{"formula": "Bi3ScO6", "sg": "R-3, No. 148", "case": "Pt_{Bi} center", "xc": "the study of a defect (r2SCAN, against HSE06's band edges)", "defect's formation energy in mid-gap, under the growth that favours it [eV]": 1.13}